DFT results

According to DFT-HSE06, Rb4HfSe4 (I-42m, tetragonal) has a calculated band gap of 3.00 eV.